Calculated properties

HCHO adsorbed on the Al-terminated RuAl(100) surface by rev-vdW-DF2 -> shortest bond from adsorbate C to surface Al 2.05 Å, shortest bond from adsorbate O to surface Al 1.76 Å, C-H bond length within the adsorbate 1.11 Å, C-O bond length within the adsorbate 1.45 Å
Al(iPr-amd)(CH3)2 adsorbed on Al-terminated θ-CuAl2(001), iPr-amd: N,N'-diisopropylacetamidinate by rev-vdW-DF2 -> shortest bond from adsorbate C to surface Al 2.15 Å, shortest bond from adsorbate N to surface Al 2.00 Å, longest Al-C bond length within the adsorbate 2.52 Å, longest C-C bond length within the adsorbate 1.53 Å, longest Al-N bond length within the adsorbate 2.01 Å, longest C-N bond length within the adsorbate 1.56 Å